CuNiO4, isolated sheet; DFT-r2SCAN; magnetic moment 0.17 μB/atom
TlScF4 in P4/mmm, +1% uniaxial strain along [001]; DFT-PBEsol; E_strained − E_unstrained 0.289 meV per atom; σ_uniaxial (tensile > 0) 0.664 GPa